Calculated properties

Q: What does PBEsol give for As_O (6-fold site) in Ba₄Ir₂O₉ (space group P-3m1, trigonal) (on 1 of 18 sublattice sites)?
A: The substitutional energy is 3.34 eV.

Q: What does r2SCAN give for Rh_Co in TiCo₄Pt (space group F-43m, cubic) (on 1 of 16 sublattice sites) (remark: doubtful)?
A: The substitutional energy is 0.13 eV.

Q: What does r2SCAN+D3(BJ)-ATM give for In_Ge in Li₂ZnGeS₄ (space group Pc, monoclinic) (on 1 of 4 sublattice sites)?
A: The substitutional energy is 1.05 eV.

Q: What does SCAN give for Li substituting for Al (site 2 of 2) in rhombohedral Al4C3 (space group R-3m) (1 in 16) (remark: doubtful: it includes the strain energy of another functional's geometry)?
A: The substitutional energy is 2.13 eV.